[r2SCAN+rVV10] Cd3O2S (#9): volume = 19 Å³ per atom
[DFT-r2SCAN] Mn-Fe-Al compound Mn4Fe3Al (#71): energy of the cheapest swap of two unlike atoms = 0.18 eV
[DFT-r2SCAN] PbZr2O2 (lead zirconium oxide) (#139), (103) surface: work function = 3.8 eV
[r2SCAN0] MnGa7Rh8F48 (P-1): volume = 12 Å³ per atom
[DFT-PBEsol] Hf-In compound Hf3In4 (#127): calculated band gap = 0.0 eV
[r2SCAN+U] Mg4FeO5 (magnesium iron oxide) (#12): largest atomic moment = 3.41 μB, magnetisation = 0.00 T, lead of parallel spins over the best other order = -3 meV per magnetic atom
[r2SCAN+D4] Y6C2N (#12), (40-1) surface: surface energy = 1.1 J/m²
[r2SCAN+rVV10] Bi2SnSe4 (R-3m): density = 7.11 g/cm³, energy above competing phases = 10 meV/atom, cohesive energy = 3.21 eV/atom
[DFT-r2SCAN] NaSrTa2O6 (sodium strontium tantalum oxide) (#65), (310) surface: surface energy = 1.2 J/m²
[DFT-r2SCAN] La-Sc-Al compound La3ScAl8 (#160): volume = 21 Å³ per atom
[DFT-r2SCAN] Mg-Pd-Cu compound Mg2Pd5Cu (#123): density = 9.05 g/cm³, energy above competing phases = 24 meV/atom, cohesive energy = 3.93 eV/atom, states at Fermi level = 0.61 per eV per atom
[r2SCAN+rVV10] KDyTe2 (R-3m), (10-14) surface (remark: 4f levels left out): semilocal electron affinity = 3.22 eV, semilocal ionisation energy = 4.62 eV
[DFT-r2SCAN] Co9Si4B2 (#121): bulk modulus = 238 GPa
[r2SCAN+rVV10] InO2H (#31), (010) surface (remark: about 1.2 eV more on a face of like energy): semilocal electron affinity = 2.89 eV, semilocal ionisation energy = 5.57 eV
[DFT-r2SCAN] Hf2N (P42/mnm), (111) surface: adsorption energy of F by r2SCAN = -2.929 eV
[DFT-HSE06] SmSnF7 (P21/c) (remark: 4f levels left out): calculated least direct gap = 7.66 eV
[DFT-r2SCAN] Lu-Au compound LuAu2 (#139), (112) surface: surface energy = 1.3 J/m²
[r2SCAN+rVV10] Ba-Sn compound Ba2Sn (#62), neutral vacant Ba site, under barium-rich conditions: defect formation energy = 2.2 eV
[r2SCAN+rVV10] BaNi2Sb2 (C2/m): density = 7.30 g/cm³, energy above competing phases = -4 meV/atom, cohesive energy = 4.14 eV/atom, states at Fermi level = 0.63 per eV per atom
[DFT-r2SCAN] CaMgO2 (calcium magnesium oxide) (#166): density = 3.48 g/cm³, energy above competing phases = 93 meV/atom, cohesive energy = 5.37 eV/atom
[DFT-r2SCAN] Pt-Au-Zn compound Pt4AuZn (#65): density = 18.85 g/cm³, energy above competing phases = 63 meV/atom, cohesive energy = 4.79 eV/atom, states at Fermi level = 0.68 per eV per atom
[DFT-HSE06] Ni7MnS16 (nickel manganese sulfide) (#148): calculated band gap = 1.6 eV
[DFT-r2SCAN] TiIrSi (titanium iridium silicide) (#62), dilute-limit Sr incorporation: heat of solution of Sr on Ti's site = 1.71 eV, heat of solution of Sr on Ti's site at saturation = 2.72 eV, change of volume by one atom of Sr on Ti's site = 13.5 Å³
[r2SCAN+rVV10] Ag2BeSnTe4 (silver beryllium tin telluride) (#82), (110) surface: surface energy = 0.5 J/m²
[band alignment in G0W0 (on r2SCAN's bands)] SnS2 (tin sulfide) (#122), (100) surface: ionisation energy by G0W0 = 7.87 eV, electron affinity by G0W0 at the most stable face = 4.70 eV [measured: SnS2 (P-3m1): ionisation energy 6.44 eV (single crystal, 300 K, slight surface contamination, possible band bending, XPS), electron affinity 4.16 eV (single crystal, 300 K, slight surface contamination, possible band bending, XPS and IPES)]
[DFT-HSE06] Na2HgSnTe4 (sodium mercury tin telluride) (#82): calculated least direct gap = 1.65 eV, calculated band gap with spin-orbit coupling = 1.44 eV
[r2SCAN, against HSE06's band edges] orthorhombic Mo3Lu2O12, Ta substituting for Lu: defect's donor level, below the conduction-band bottom = 1.10 eV, defect's acceptor level, above the valence-band top = 4.93 eV, defect's deepest level, from the nearer band edge = 1.70 eV
[DFT-r2SCAN] In18Hf36CN18 (#8), ISPIN = 1: energy of formation = -1.1 eV per atom
[DFT-r2SCAN] Zr-Ni-Ga compound Zr2Ni3Ga5 (#72): density = 7.80 g/cm³, energy above competing phases = 54 meV/atom, cohesive energy = 4.49 eV/atom, states at Fermi level = 0.48 per eV per atom
[DFT-r2SCAN] Th5Ge4Se (#71), (010) surface (remark: on (010), nearest to Ge and Th): barrier to splitting adsorbed NH3 in r2SCAN = 1.07 eV, energy of NH3's fragments side by side in r2SCAN = -0.78 eV, transition-state energy for splitting NH3 in r2SCAN = -0.054 eV
[r2SCAN+rVV10] Mg (#213), (110) surface: surface energy = 0.8 J/m² [measured: Mg (P63/mmc): mean surface energy 0.79 J/m²]
[HSE06 with spin-orbit coupling where it matters, at 300 K] Ag2ZnSiS4 (Pc): density-of-states mass of the holes in HSE06 = 1.03 mₑ